First-principles data

formula & space group & system & method & result & experiment \\
\hline
hexagonal Li$_3$Sb & - & - & DFT (PBE) & lattice parameter a 4.674 Å; lattice parameter c 8.314 Å; D$_{calc}$ 3.010 g/cm^3; avg. NN distance r$_{NN}$ 2.699 Å & a = 4.71, c = 8.326 Å (α), density = 2.96 g/cm³ (α, Na3As type, high-temperature modification) \\
PbCdSeTe & R3m & - & HSE06 hybrid DFT & computed energy gap 0.59 eV & - \\
ordered Sn$_{0.125}$Si$_{0.875}$ & R3 & external pressure of 4.5 GPa & DFT (PBEsol) & atomic volume 18.2 Å³ per atom & - \\
Rb$_2$MgNiF$_6$ & R$\bar{3}$m & - & r2SCAN meta-GGA & maximum atom-resolved spin moment 1.760 μB & - \\